DFT results

Ti2MnC2H (P4/nmm), (001) surface | DFT (r2SCAN) | work function 3.88 eV
tetragonal MnTaN (001) (P4/nmm, #129) | DFT (r2SCAN) | work function 3.52 eV
WPt3 (I4/mmm), (114) surface | DFT (r2SCAN) | work function 4.91 eV
rhombohedral Ba6Tc5O18 (0001) (R-3m, #166) | DFT (PBEsol) | work function 2.99 eV